{"formula": "reaction RuCp2* → Ru(cyclo[CCHCHCHCH])(Cp)* + H* on Ru(10-15) precovered with 8.9 O per nm²", "case": "in-plane cell area 1.69 nm²", "xc": "optB88-vdW//rev-vdW-DF2", "remark": "the same calculation in rev-vdW-DF2 missed its lab check on clean surfaces' barriers; the layer has a lower arrangement that the search missed; the layer rearranges into a higher form than its reference, and a lower one may exist; the search may have missed a lower arrangement of the layer; it binds differently on the clean surface", "change in transition-state energy from the clean surface, with both energies relative to the gas [eV]": 1.84}